compound	system	theory	remark	result
α-cristobalite-type SiO2(101) with a surface NH2 concentration of 4.9 × 10¹⁸ m⁻²	O atom (in O2; bonded to O, and to Si of the surface) of reacted O3 (split into H2NO (with NH2 from the slab, with no bond to the surface) and O2 (on Si)), surface coverage 0.61 nm⁻²	r2SCAN ΔSCF on r2SCAN+rVV10 geometries	its lab check passed, but had no case like this; one of several forms of this termination; the surface is metastable, as it has a lower form; other products may be lower	BE(O 1s) relative to E_vac of the surface prior to adsorption (single-line experimental calibration) 537.15 eV; oxygen 1s core-electron binding energy shift (ΔCEBE) from the same level in the substrate 0.80 eV; initial-state contribution to the O 1s core-level shift relative to the substrate peak 1.41 eV; final-state (screening) contribution to the O 1s binding energy shift from the substrate line -0.61 eV
hydroxylated hexagonal La2O3(0001) (10.0 OH/nm²)	O atom (bonded to C, and to La of the surface; accepting an H bond from O) of intact adsorbed acetylacetone (enol), surface coverage 0.83 nm⁻²	PBEsol ΔSCF on r2SCAN+rVV10 geometries	its lab check passed, but had no case like this; one of several forms of this termination; the surface is metastable, as it has a lower form; at best metastable, as a reacted form is lower; a bond of the surface opens; a little less sure, as it converged slowly	BE(O 1s) relative to E_vac of the surface prior to adsorption (single-line experimental calibration) 534.56 eV
fluorinated (-111) surface of monoclinic HfO2 with 18.3 F atoms per nm²	surface O atom (bonded to 3 Hf; 4.7 Å below the adsorbate-free surface's top heavy atom; one of 2 alike) beside intact adsorbed MgCp2, surface coverage 0.76 nm⁻²	r2SCAN ΔSCF on r2SCAN+rVV10 geometries	its lab check passed, but had no case like this; the surface is metastable, as it has a lower form; partly dissociated, with a bond stretched by over 18%; a bond of the surface opens	BE(O 1s) relative to E_vac of the surface prior to adsorption (single-line experimental calibration) 537.37 eV; oxygen 1s core-electron binding energy shift (ΔCEBE) from the same level in the substrate -0.47 eV; initial-state contribution to the O 1s core-level shift relative to the substrate peak -0.34 eV; final-state (screening) contribution to the O 1s binding energy shift from the substrate line -0.13 eV
hydroxylated monoclinic ZrO2 (001) facet with 7.5 μ-OH groups per nm²	surface O atom (bonded to 2 Zr, and to Hf of the adsorbate; 0.2 Å below the adsorbate-free surface's top heavy atom) beside the adsorbed product of the step O-H* + O-Hf(NEtMe)3* → (O)2Hf(NEtMe)2* + HNEtMe (earlier: Hf(NEtMe)4 binds at O-H and loses NEtMe as HNEtMe), surface coverage 0.93 nm⁻²	PBEsol ΔSCF on r2SCAN+rVV10 geometries	its lab check passed, but had no case like this; the product may have lower forms	BE(O 1s) relative to E_vac of the surface prior to adsorption (single-line experimental calibration) 535.74 eV; oxygen 1s core-electron binding energy shift (ΔCEBE) from the same level in the substrate 0.61 eV
bare (010) β-Ga2O3	O atom (bonded to H and C, and to Ga of the surface; donating an H bond to O) of intact adsorbed EtOH, surface coverage 0.73 nm⁻²	HSE06 ΔSCF on r2SCAN+rVV10 geometries	its lab check passed, but had no case like this; the surface is metastable, as it has a lower form	BE(O 1s) relative to E_vac of the surface prior to adsorption (single-line experimental calibration) 538.76 eV; oxygen 1s core-electron binding energy shift (ΔCEBE) from the same level in the substrate 2.47 eV
hydroxylated α-Al2O3(0001) surface with 15.3 bridging OH groups per nm²	surface O atom (bonded to H and 2 Al, and to Al of the adsorbate; donating 2 H bonds to O; 0.1 Å above the adsorbate-free surface's top heavy atom) beside intact adsorbed Al(OMe)3, surface coverage 0.73 nm⁻²	PBEsol ΔSCF on r2SCAN+rVV10 geometries	its lab check passed, but had no case like this	BE(O 1s) relative to E_vac of the surface prior to adsorption (single-line experimental calibration) 536.76 eV; oxygen 1s core-electron binding energy shift (ΔCEBE) from the same level in the substrate 2.42 eV
TiO2(001) (anatase, hydroxylated, terminal OH at 4.7 nm⁻²)	O atom (in C4H11O3Ti; bonded to C and Ti, and to Ti of the surface) of the adsorbed product of the step O-Ti(OEt)3* + H2O → O-Ti(OH)(OEt)2* + EtOH (earlier: Ti(OEt)4 monomer binds at O-H and loses OEt as EtOH), surface coverage 0.78 nm⁻²	PBEsol ΔSCF on r2SCAN+rVV10 geometries	its lab check passed, but had no case like this; the real surface's full reconstruction is left out; the product may have lower forms	BE(O 1s) relative to E_vac of the surface prior to adsorption (single-line experimental calibration) 537.05 eV; oxygen 1s core-electron binding energy shift (ΔCEBE) from the same level in the substrate 1.37 eV